DFT results

| compound | space group | case | functional | remark | result |
|---|---|---|---|---|---|
| reduced-density amorphous InGaZnO$_4$ (ρ = 5.24 g cm⁻³) | - | O atom (neighbours Zn at 1.90 Å (which has 3 O), Zn at 1.90 Å (3 O), Zn at 1.95 Å (4 O); 2.81 Å from the defect) at an O vacancy holding one H (charge +1; as H on metal; the missing O was bonded to 1 In and 2 Zn; nearest metals In at 1.9 Å, Zn at 2.2 Å, Zn at 2.3 Å, Zn at 3.3 Å and In at 4.1 Å) | r2SCAN | such values missed their lab check; a learned potential made the glass; includes a lasting rearrangement of the glass | ¹⁷O C_Q 5.24 MHz; asymmetry η$_Q$ of the quadrupole coupling tensor 0.51 |
| organosilica glass (SiCOH) with Si:CH3 = 3:1 (model composition Si$_{30}$C$_{10}$O$_{55}$H$_{30}$) | - | reaction Si-O + HF → Si-F + H-O of one molecule with one Si-O bond, at one 1.63 Å bond picked for a low product, with the attacked Si bonded to 3 O and 1 C, and the leaving O to 2 Si at an angle of 151° to the bond, in the product | r2SCAN+rVV10 | the glass is a bond-switching model | Bader effective charge of the Si being attacked 3.15 e; Bader charge on the leaving O atom -1.47 e; Bader effective charge of the F atom originating from the molecule -0.86 e; net Bader charge on the transferring H 0.66 e |
| one Li atom on free-standing monolayer h-BN with a single B vacancy, at 6% biaxial tension | - | TS for passing through the sheet | r2SCAN+rVV10 | - | absolute out-of-plane displacement from the sheet mid-plane 0.00 angstrom; QTAIM charge of Li 0.88 e; Hirshfeld spin population of Li, N↑ − N↓ 0.07 μB; net spin moment 2 μB; closest Li–N distance 1.86 angstrom; sheet deformation energy 0.16 eV |
| elementary step MoOCl$_4$* + * → MoCl$_4$* + O* on Mo$_5$Si$_3$(110) with Si termination | - | - | harmonic transition-state theory on optB88-vdW//rev-vdW-DF2 | the same calculation in rev-vdW-DF2 missed its lab check on barriers; a bond is so stretched that an adsorbate may be little more than its pieces; it probably has a faster way to split; further bonds break past the saddle | base-10 logarithm of the per-site reverse rate constant in s⁻¹ at 300 °C and unit coverages 1.0 |
| titanium nitride Ti$_2$N | P4$_2$/mnm, No. 136 | Li-for-Ti substitution (LiTi) | PBEsol on r2SCAN geometries | not checked against measurements | heat of solution of lithium (references: bulk Li and bulk Ti) 2.14 eV |
| amorphous SiO2 with 4.1 OH per nm² | - | surface Si atom (bonded to 3 O, and to C of the adsorbate; 1.4 Å below the adsorbate-free surface's top heavy atom) beside reacted CF2 (inserted into a surface Si-O bond), coverage 0.69 per nm² | HSE06 ΔSCF on r2SCAN+rVV10 geometries | its lab check passed, but had no case like this; one small patch, and a learned potential made the glass; the surface is metastable, as it has a lower form; other products may be lower | silicon 2p3/2 ionisation energy referred to the adsorbate-free surface's vacuum level after calibration against a single measured line 108.41 eV; XPS chemical shift of Si 2p3/2 from the substrate component -0.50 eV |
| AlCl adsorbed on Al/Ir-terminated IrAl(110) | - | simulation cell of 1.02 nm² in the surface plane | r2SCAN+rVV10//rev-vdW-DF2 | not checked against measurements; the surface itself rearranges; a forced packing, past saturation | mean adsorption energy (per adsorbate, negative for favorable adsorption) at a surface density of 10.8 nm⁻² -2.92 eV |
| otherwise H-saturated 4H-SiC(11$\bar{2}$0) | - | reaction CH3* + H* → CH4(g) (recombinative desorption) at two bonded surface atoms (Si-CH3 and C-H), 1.07 nm² slab cell | transition-state theory on rev-vdW-DF2//r2SCAN+rVV10 | r2SCAN+rVV10 missed its lab check on barriers | lg(k/s⁻¹) at 1100 °C 1.7; lg(k/s⁻¹) at 1350 °C 3.6; lg(k/s⁻¹) at 1600 °C 5.0 |
| polar orthorhombic (Pca21) Hf0.5Zr0.5O2 with Al on 3.12% of the cation sites, Ga on 3.12% of the cation sites and compensating vacancies on 1.56% of the O sites | - | stress-free, one quasi-random Hf15Zr15AlGaO63 cell, uniform polarization reversal with oxygen crossing the cation planes, through Pbcm | r2SCAN+rVV10 | this method missed its lab check; real films switch at far lower fields | intrinsic coercive field from the maximum slope of the switching path, forward 16.3 MV/cm; backward-switching intrinsic E$_c$, from the steepest gradient of the energy–polarization path 14.7 MV/cm |
| gas-phase ligand exchange Si(CH3)3(N(CH3)2) + AlH3 → SiH(CH3)3 + AlH2(N(CH3)2) | - | - | ωB97X-D3(BJ) | - | newly formed Si–H bond distance in product 1 1.49 angstrom; BO_Mayer(Si–H) of the new bond in product 1 0.94; Hirshfeld partial charge on the Si atom of the first product 0.36 e; r_Al–N (new bond in product 2) 1.77 angstrom; Mayer bond order of the second product's new aluminum–nitrogen bond 1.20; Hirshfeld partial charge q(Al) in the second product 0.49 e |
| bare Co(0001) | - | Si atom (in Cl2Si; bonded to 2 Cl, and to 2 Co of the surface) of reacted SiH2Cl2 (split into Cl2Si (on Co) and 2 × H (on Co)), coverage 1.19 per nm² | RPBE ΔSCF on r2SCAN+rVV10 geometries | not checked against measurements; other products may be lower | Si 2p3/2 XPS chemical shift vs. Si bonded to 2 H and 2 Cl in SiH$_2$Cl$_2$ vapor with the adsorbate-free surface's work function added -3.50 eV |
| polar orthorhombic HfO$_2$ (space group 29) with cation-site Mg at 3.12% and compensating O vacancies on 1.56% of the O sublattice | - | -3% biaxial strain relative to the polar phase's (111) plane, lowest-energy orientation for this phase, one Hf$_{31}$MgO$_{63}$ SQS cell | PBEsol | not checked against measurements | energy relative to the polar orthorhombic Pca2_1 film 0.0 meV per formula unit |
| bare Ta(110) | - | C atom (in C2H3O; bonded to 3 H and C) of reacted acetic acid (split into C2H3O (on Ta) and OH (on Ta)), coverage 0.81 per nm² | r2SCAN ΔSCF on r2SCAN+rVV10 geometries | not checked against measurements; other products may be lower | C 1s CLS (reference: C bonded to 3 H and C in AcOH gas, adsorbate-free surface WF added) -1.94 eV; C 1s BE shift due to initial-state effects (reference: C attached to 3 H and one other C in an isolated AcOH molecule, after addition of the work function of the surface without adsorbate) 0.73 eV; final-state term of the C 1s CLS (ref. C bound to 3 H and C in AcOH gas, adsorbate-free surface WF added) -2.67 eV |
| gas-phase reaction MgCp2(NH2Me) → MgCp2 + MeNH2 | - | - | CCSD(T)//PBE0-D3(BJ) | not checked against measurements | bond dissociation energy at 298 K (as an enthalpy) 44.2 kJ/mol |
| initially bare amorphous HfO2, after replacing 10.0 O per nm² by S | - | reaction O(surface) + H2S(g) → S(surface) + H2O(g), 1.20 nm² cell | rev-vdW-DF2//r2SCAN+rVV10 | not checked against measurements; a rebuilt layer, which a real surface needn't reach; one patch of a glass that a learned potential made; the slab may be too thin | mean ΔE$_{rxn}$ from zero up to this coverage 0.51 eV; incremental reaction energy, averaged from 7.5 per nm² up to this coverage 0.86 eV |
| Pd(110) slab, initially bare, with Cl surface coverage of 1.2 atoms per square nanometre | - | removal of one surface atom as Pd(g), lateral cell area of 0.86 nm² | RPBE//r2SCAN+rVV10 | not checked against measurements; an upper bound; its electronic state is in doubt; r2SCAN+rVV10's magnetism here may be an artefact | E$_{rem}$, lowest value among the sites found, any ligands sourced from the surface 3.18 eV |
| *IrF$_3$ → *IrF$_2$ + *F over Ir(111) | - | - | rev-vdW-DF2 | this method missed its lab check | activation energy (E$_a$) relative to the adsorbed reactant state 0.56 eV |
| gaseous bis(cyclopentadienyl)magnesium (MgCp2) | - | C atom (bonded to H, 2 C and Mg; one of 10 alike), isolated, in vacuum | HSE06 ΔSCF on r2SCAN+rVV10 geometries | its lab check passed, but lacked some of these elements | vacuum-referenced C 1s core-level binding energy calibrated against one experimental peak 290.01 eV; C 1s CLS relative to C coordinated to 4 H in an isolated CH$_4$ molecule -0.83 eV |
| gaseous AlH2(OSiH3) | - | name: dihydrido(siloxo)aluminium | r2SCAN-D4//ωB97X-D3(BJ) | not checked against measurements | IP_vert 9.95 eV; adiabatic ionization energy 9.99 eV; EA (adiabatic) 0.54 eV; VDE of the anion 1.37 eV |
| bixbyite In$_2$O$_3$ | Ia$\bar{3}$, No. 206 | Ag-for-In substitution (AgIn), In site symmetry C2, defect charge 0, N$_{def}$ = 1e20 cm^-3, temperature 300 K, relaxation-time approx. | r2SCAN + T-matrix and Boltzmann transport | this method missed its lab check; the change in the bonds probably reaches beyond the atoms calculated | phonon frequency at 50% cumulative lattice thermal conductivity 1.5 THz; MFP below which phonons contribute 50% of the lattice thermal conductivity 120 nm |
| bare W(110) slab | - | reaction Hf(OiPr)4 → Hf(OiPr)3* + OiPr* (Hf(OiPr)4 = tetraisopropoxohafnium) at a full inhibitor layer of acetylacetone (enol) (bound by Hacac → C5H7O2* + ½ H2; 2.7 per nm²), lateral cell area: 1.48 nm² | rev-vdW-DF2//r2SCAN+rVV10 | not checked against measurements | ΔE$_r$ for forming the adsorbed products from the non-interacting reactants 1.28 eV |
| the product complex of the gas-phase ligand exchange Al(CH3)3 + Si2H6 → AlH(CH3)2 + CH3SiH2SiH3 | - | singlet | ωB97M-V//ωB97X-D3(BJ) | not checked against measurements | enthalpy relative to the separated reactants at 298 K -22.1 kJ/mol |
| amorphous SiBCN with 8% H (modelled as Si28B24N54C8H10) | - | reaction B-C + H2 → B-H + H-C of one molecule with one B-C bond, at one 1.72 Å bond picked for a low transition state, with the attacked B bonded to 1 N and 2 C, and the leaving C to 4 B at angles of 87°, 109° and 119° to the bond | r2SCAN+rVV10 | the glass is a bond-switching model; other bonds change too; this glass's gap and easiest reactions may be those of defects | zero-point correction to E$_{TS}$, with the free gas and the empty glass as reference 0.18 eV |
| β-Si3N4(0001) with 6.0 NH2 and 6.0 NH per nm² | - | band of the scissor of NH2 bonded to Si (6 modes per cell) at the reacting site after the step N-MoF5* + N2H4 → N-MoF4(NHNH2)* + HF (earlier: MoF6 binds at N-H and loses F as HF; one surface proton had also moved), 1.5 nm² cell | PBEsol | not checked against measurements; the product may have lower forms | IR band intensity per simulation cell (electric field along the surface normal) 120 km/mol |